[DD-PBE0 on HSE06 geometries] A-La2O3, Mn(La), charge +1, spin 3/2, about Cs symmetry, nucleus: La with 7 O at 2.36 to 2.70 Å, 3.95 Å from the atom with the most spin, mean of 2 alike (remark: hardly checked against measurements for such a metal; this charge is never the stable one; the isotropic part lacks core polarization): A_iso(¹³⁹La) = -0.45 MHz, ¹³⁹La dipolar hyperfine term A_dip (A∥ = A_iso + 2A_dip) = -0.43 MHz